Calculated properties

| Formula | Symmetry | Theory | min. optical phonon freq. at Γ (imag. as negative) [cm-1] |
|---|---|---|---|
| Fe2TaAl5Ti | Cm, monoclinic | PET-OMat-S (machine-learned potential) | 67.11 |